Simulation summary

OSG network (SiCOH) of composition Si₂₇C₁₈O₄₅H₅₄ with 1.5 silicon atoms per CH3 group, reaction Si-CH3 + H2S → Si-SH + CH4 of one molecule with one Si-CH3 bond, site selected as typical, Si–C distance 1.83 Å, first shell of 3 O and 1 C for the attacked Si, 3 H and 1 Si for the leaving C, Si–C–neighbor angles 109°, 110°, 113°; r²SCAN+rVV10 (remark: barely checked against measurements; the glass is a bond-switching model; other bonds change too; probably about 0.2 eV too low, to judge by coupled cluster on molecules); transition-state energy relative to the gas-phase molecule and pristine glass: 2.17 eV; Ea (from the molecule's lowest state next to the bond): 2.59 eV
clean TiN (100) facet, reaction BuCHCH2 → C6H11* + H* (by C-H scission, on the surface's metal atoms; BuCHCH2 = 1-hexene), 1.16 nm² supercell; RPBE//r²SCAN+rVV10 (remark: r2SCAN+rVV10 missed its lab check on barriers); apparent activation energy relative to the separated reactants: 1.91 eV
amorphous Al₂O₃ film surface with an areal OH density of 7.2/nm², reaction O-H* + MoO2Cl2 → O-MoO2Cl* + HCl at a full inhibitor layer of chlorotrimethylsilane (bound by SiMe3Cl + H* → SiC3H9* + HCl; 2.7 per nm²), 1.11 nm² supercell; ωB97M-V//r²SCAN+rVV10 (remark: not checked against measurements; one patch of a glass that a learned potential made; the slab has a lower form); apparent activation energy relative to the separated reactants: 0.19 eV; ETS − EIS, with the adsorbed state as initial state (IS): 0.82 eV; reaction energy to the adsorbed products, relative to the separated reactants: -0.42 eV; reaction energy from the separated reactants to the separated products: -0.30 eV
hydroxylated monoclinic ZrO2(-111), with 4.5 bridging OH per nm², reaction MoCl5 → MoCl4* + Cl* at a full inhibitor layer of butanethiol (bound by BuSH + OH* → C4H9S* + H2O; 3.0 per nm²), less one molecule per cell,, 1.33 nm² cell; HSE06-D3(BJ)//r²SCAN+rVV10 (remark: not checked against measurements; from a constrained structure, not a true saddle; the true top may be higher); apparent activation energy relative to the separated reactants: -1.52 eV; ETS − EIS, with the adsorbed state as initial state (IS): 1.05 eV; change in transition-state energy due to the inhibitor (inhibited − uninhibited, most favorable site on each): 1.89 eV
amorphous SiO₂ film surface with an areal OH density of 4.1/nm², reaction O-H* + HfCl4 → O-HfCl3* + HCl at a full inhibitor layer of acetic acid (bound by AcOH + OH* → C2H3O2* + H2O; 3.4 per nm²), less one molecule per cell,, 1.45 nm² supercell; HSE06-D3(BJ)//r²SCAN+rVV10 (remark: not checked against measurements; one patch of a glass that a learned potential made; the slab has a lower form); apparent activation energy relative to the separated reactants: -0.45 eV; ETS − EIS, with the adsorbed state as initial state (IS): 0.79 eV; change in transition-state energy due to the inhibitor (inhibited − uninhibited, most favorable site on each): 0.28 eV; reaction energy to the adsorbed products, relative to the separated reactants: -0.79 eV; reaction energy from the separated reactants to the separated products: -0.51 eV
amorphous HfO₂ film surface with an areal OH density of 6.7/nm², reaction O-H* + HfCl4 → O-HfCl3* + HCl at a full inhibitor layer of methanesulfonic acid (bound by MeSO3H + OH* → CH3SO3* + H2O; 4.2 per nm²), less one molecule per cell,, 1.19 nm² supercell; ωB97M-V//r²SCAN+rVV10 (remark: not checked against measurements; one patch of a glass that a learned potential made; the reference layer relaxed to a lower form); apparent activation energy relative to the separated reactants: -0.60 eV; ETS − EIS, with the adsorbed state as initial state (IS): 0.79 eV; change in transition-state energy due to the inhibitor (inhibited − uninhibited, most favorable site on each): 1.00 eV; reaction energy from the separated reactants to the separated products: -0.64 eV
amorphous Si₃N₄ with surface densities of 4.3 NH₂ and 4.3 NH per nm², reaction N-H* + Ru(EtCp)2 → N-Ru(EtCp)* + EtCpH (Ru(EtCp)2 = bis(ethylcyclopentadienyl)ruthenium) at a full inhibitor layer of butylamine (bound by BuNH2 → C4H11N*; 1.7 per nm²), less one molecule per cell,, 1.16 nm² supercell; rev-vdW-DF2//r²SCAN+rVV10 (remark: not checked against measurements; an unconfirmed saddle; its edge-sharing tetrahedra may be unusually reactive; one patch of a glass that a learned potential made; the slab has a lower form); apparent activation energy relative to the separated reactants: 1.69 eV; ETS − EIS, with the adsorbed state as initial state (IS): 2.63 eV; change in transition-state energy due to the inhibitor (inhibited − uninhibited, most favorable site on each): 0.07 eV
Cu₂O(100) slab with 5.6 bridge-bonded OH per nm² (native Cu oxide model), reaction HfCl4 → HfCl3* + Cl* at a full inhibitor layer of aniline (bound by aniline + OH* → C6H6N* + H2O; 4.2 per nm²), less one molecule per cell,, 1.43 nm² supercell; r²SCAN+rVV10 (remark: not checked against measurements; a lower path may exist; the top may be a constrained point on the way into the layer); apparent activation energy relative to the separated reactants: -0.65 eV; change in transition-state energy due to the inhibitor (inhibited − uninhibited, most favorable site on each): 0.59 eV